formula & symmetry & method & excess of the least direct gap over the band gap by DD-r2SCANH [eV] \\
\hline
tetragonal SiS2 & I-42d & DD-r2SCANH & 0.12 \\